Simulation summary

## bare Rh(111), ordered monolayer of the phosphonic acid C6H6F9O3P (R-PO(OH)2 → RPO3H* + ½ H2, R = 1H,1H,2H,2H-perfluorohexyl), 2.3 molecules per nm², 1 per cell
rev-vdW-DF2 results
remark: this kind of calculation missed its lab check; such changes were mostly too negative
work function change upon coating: -0.54 eV

## α-cristobalite SiO2(101) slab terminated by 4.9 single Si–OH groups per nm² of surface, etch step H(g) → H (on the site's own Si), with the surface's Si-C parted (the first reaction of H• near the Si-O back bond of (*CH2)2(*O)SiF; CH2 in place of two of the site's O neighbours), 1.63 nm² slab model
transition-state theory on HSE06-D3(BJ)//r²SCAN+rVV10 results
remark: this method missed its lab check on barriers; another bond may react more easily; semilocal DFT tends to lower or remove radicals' barriers
log10 of the rate of passage through the TS in s⁻¹ per free site from the gas-phase reactant at 1 Torr and 25 °C: -9.1
log10 of the rate of passage through the TS in s⁻¹ per free site from the gas-phase reactant at 1 Torr and 250 °C: -3.1
log10 of the rate of passage through the TS in s⁻¹ per free site from the gas-phase reactant at 1 Torr and 600 °C: 0.0

## hydroxylated β-Ga2O3(010) at a terminal OH coverage of 5.8 nm⁻² and a bridging OH coverage of 5.8 nm⁻², surface O atom (bonded to 2 Ga, and to Ga of the adsorbate; 1.7 Å below the adsorbate-free surface's top heavy atom; one of 2 alike) beside the adsorbed product of the step O-H* + O-GaMe2* → (O)2GaMe* + CH4 (earlier: GaMe3 binds at O-H and loses Me as CH4), at a coverage of 0.73/nm²
HSE06 ΔSCF on r²SCAN+rVV10 geometries results
remark: its lab check passed, but had no case like this; the product may have lower forms
O 1s core ionization energy (relative to the vacuum level of the surface with no adsorbate, calibrated using one experimental peak): 535.63 eV
O 1s CLS relative to the substrate component: -0.13 eV

## BAs (F-43m) with Ge on 1.56% of the B sites (5.7×10²⁰ cm⁻³), periodic array of neutral dopants, at the undoped r2SCAN lattice, no spin-orbit coupling
TASK on r²SCAN geometries results
remark: the same calculation in HSE06 missed its lab check; the mass is rough, as the band is strongly mixed
optical effective mass of electrons m*_opt: 0.315 mₑ
unscreened Drude plasma energy: 1.58 eV